DFT results

With PBEsol, we obtain for LiCa2Pd3 in #166 a crystallographic density D_x of 6.20 g/cm3 and a density of states at the Fermi energy of 0.40 per eV per atom. Calculations on BaCaO2 in P4/mmm with r2SCAN yield a crystallographic density D_x of 4.82 g/cm3, an energy relative to competing phases of 208 meV per atom and an E_coh of 5.23 eV atom⁻¹. With r2SCAN, we obtain for YbMgGe in #62 a crystallographic density D_x of 6.70 g/cm3, an energy relative to competing phases of 10 meV per atom, an E_coh of 3.20 eV atom⁻¹ and a density of states at the Fermi energy of 0.69 per eV per atom. Calculations on InSbSi2Te6 in #146 with r2SCAN+rVV10 yield a crystallographic density D_x of 5.54 g/cm3 and an E_coh of 3.23 eV atom⁻¹. Calculations on CaPbO3 in #12 with r2SCAN yield a crystallographic density D_x of 6.25 g/cm3 and an E_coh of 4.41 eV atom⁻¹. Calculations on YRh3H in #221 with r2SCAN yield a crystallographic density D_x of 9.94 g/cm3, an energy relative to competing phases of 40 meV per atom, an E_coh of 5.06 eV atom⁻¹ and a density of states at the Fermi energy of 0.67 per eV per atom. Calculations on ThAl in #63 with r2SCAN yield a crystallographic density D_x of 7.96 g/cm3, an energy relative to competing phases of 17 meV per atom, an E_coh of 5.13 eV atom⁻¹ and a density of states at the Fermi energy of 0.83 per eV per atom. When it is measured, the density is 8.111 g/cm³ (X-ray density). Calculations on LaBAs2 in #122 with r2SCAN yield a crystallographic density D_x of 6.13 g/cm3, an E_coh of 4.58 eV atom⁻¹ and a density of states at the Fermi energy of 0.23 per eV per atom. With r2SCAN, we obtain for K3V3O6(AsO4)2 in #157 a crystallographic density D_x of 3.25 g/cm3, an energy relative to competing phases of -17 meV per atom and an E_coh of 4.98 eV atom⁻¹. With r2SCAN, we obtain for SrMgAu in #62 a crystallographic density D_x of 6.51 g/cm3, an energy relative to competing phases of -23 meV per atom, an E_coh of 2.94 eV atom⁻¹ and a density of states at the Fermi energy of 0.57 per eV per atom. With r2SCAN, we obtain for Ba2PdBiS in P63/mmc a crystallographic density D_x of 6.34 g/cm3, an energy relative to competing phases of 24 meV per atom, an E_coh of 4.14 eV atom⁻¹ and a density of states at the Fermi energy of 0.42 per eV per atom. With r2SCAN, we obtain for YbAu in #221 a crystallographic density D_x of 13.60 g/cm3, an energy relative to competing phases of 22 meV per atom, an E_coh of 3.65 eV atom⁻¹ and a density of states at the Fermi energy of 0.98 per eV per atom. With r2SCAN, we obtain for Rb2BiH in Pnma a crystallographic density D_x of 3.57 g/cm3 and an energy relative to competing phases of 16 meV per atom. Calculations on Zr4ZnP in #124 with r2SCAN yield a crystallographic density D_x of 6.63 g/cm3, an E_coh of 5.29 eV atom⁻¹ and a density of states at the Fermi energy of 0.755 per eV per atom. With r2SCAN+D4, we obtain for ZrCl2 in #194 a crystallographic density D_x of 4.10 g/cm3 and an energy relative to competing phases of -95 meV per atom. With r2SCAN+rVV10, we obtain for Cs6Te2ClF in #225 a crystallographic density D_x of 4.17 g/cm3, an energy relative to competing phases of 74 meV per atom and an E_coh of 2.94 eV atom⁻¹.